Zn<sub>2</sub>Si<sub>2</sub>P<sub>3</sub>As (space group No. 5), substitutional tin on the arsenic site (SnAs), 1/4 substitution by HLE16 → net spin magnetization integrated over the cell 1 μB, maximum site-projected spin moment 0.356 μB
Na<sub>2</sub>Te<sub>3</sub>Mo<sub>3</sub>O<sub>16</sub> (space group No. 5), neutral vacancy on the oxygen sublattice (VO) (site 6 of 8), 24-site supercell by PBEsol (remark: doubtful: the run may have ended in a false, metastable or unconverged electronic or spin state) → net spin magnetization integrated over the cell 2 μB
V<sub>3</sub>CoGaSe<sub>8</sub> (space group No. 160), substitutional arsenic on the selenium site (As<sub>Se</sub>) (next to 1 Ga and 3 V), 1/16 substitution by MS-PBEl → net spin magnetization integrated over the cell 9.001 μB, maximum site-projected spin moment 1.419 μB
Cd<sub>2</sub>Zn<sub>2</sub>SSe<sub>3</sub> (space group No. 38), neutral vacancy on the zinc sublattice (VZn) (next to 4 Se), 32-site supercell by PBEsol (remark: doubtful: the moment doesn't fit the electron count, so bands are partly filled on this k-mesh) → net spin magnetization integrated over the cell 0.590 μB, maximum site-projected spin moment 0.077 μB